First-principles data

Within r2SCAN on r2SCAN+rVV10 geometries, a surface Ge atom (bonded to 3 Ge, and to Zr of the adsorbate; 0.2 Å above the adsorbate-free surface's top heavy atom) beside the adsorbed product of the step Ge-H* + Zr(NMe2)4 → Ge-Zr(NMe2)3* + HNMe2 on Ge(100)-(2×1), with one H on each dimer atom (coverage 0.78 per nm²) (remark: the product may have lower forms) is found to have a Bader charge of Ge (ground state) of -0.32 e and a Bader charge of Ge (with the core hole, counting its charge) of -0.56 e.